Simulation summary

MACE-MPA-0+D3(BJ) (machine-learned potential) predicts that Mg2AlGaS5 in C2/m has a volume of 19.7 Å³ per atom.
DFT (r2SCAN) predicts that the (11-20) surface plane of Mg6Pd2Cu in No. 164 (6.9 Å thin film) has a surface energy of 0.94 J/m².
DFT (PBEsol) predicts that TiAg3 in Fm-3m has a volume of 16.5 Å³ per atom.
PBEsol+DMFT gives PdRuF6 in No. 148 a largest lasting moment of a d shell in the paramagnet of 1.874 μB and a largest instantaneous moment of a d shell of 2.084 μB.
DFT (r2SCAN) gives Ga replacing Ge (Ga(Ge)) (9-fold site) in Zr5Ge3 in No. 69 (1-in-12 replacement) a lattice constant a of 10.06 Å, a lattice constant b of 10.06 Å, a lattice constant c of 12.51 Å, a mean distance from the doped site to its 9 nearest neighbours of 2.801 Å and a change in volume per atom of 0.115 %.
hybrid DFT (HSE06) predicts that the (110) surface of V5Mo4Rh in P4/mmm (4.3 Å film) has a density of states within about 0.2 eV of the Fermi level of 0.799 states/eV per atom.
PBEsol+DMFT predicts that Zn replacing Cu (Zn(Cu)) in Co7Cu in No. 225 (1-in-4 replacement) has a largest lasting moment of a d shell in the paramagnet of 0.817 μB and a largest instantaneous moment of a d shell of 1.610 μB.
DFT (PBEsol) gives the (001) surface of Bi2SO6 in C2/c (15.6 Å film) a surface energy of 0.43 J/m².
MS2 gives a sheet of Nb2Mo2O11 in No. 166 (2 layers thick) a mean electron effective mass of 0.56 electron masses.
r2SCAN+rVV10 gives the (010) surface plane of Ta2SnO6 in No. 12 (7.7 Å thin film) an ionization potential of 5.69 eV.
SOGGA gives Ni replacing Pd (Ni(Pd)) in HfZr2Pd in No. 123 (1-in-8 replacement) (remark: doubtful: it includes the strain energy of another functional's geometry) a substitution energy of 0.75 eV.
hybrid DFT (HSE06) gives Mo replacing Zn (Mo(Zn)) in kesterite Cu2ZnGeS4 in No. 82 (1-in-4 replacement) (remark: doubtful: it includes the strain energy of another functional's geometry) a substitution energy of 2.73 eV.
mBEEF predicts that the (001) surface plane of rock-salt YS in No. 225 (8.2 Å thin film) (remark: doubtful: it includes the strain energy of another functional's geometry) has a surface energy of 0.49 J/m².
DFT (r2SCAN) predicts that Sb3Te2 in No. 166 has a lattice constant a of 4.236 Å and a lattice constant c of 31.09 Å.
hybrid DFT (HSE06) gives H substituting for O (site 2 of 5) in SiO2 in Cmc21 (1 in 16) a lattice constant a of 8.955 Å, a lattice constant b of 10.22 Å, a lattice constant c of 8.791 Å, a mean distance from the doped site to its 2 nearest neighbours of 1.773 Å and a change in volume per atom of 2.165 %.
PET-MAD-S 1.6 (machine-learned potential) predicts that Ru7Ir5 in No. 156 has a bulk modulus of 265 GPa.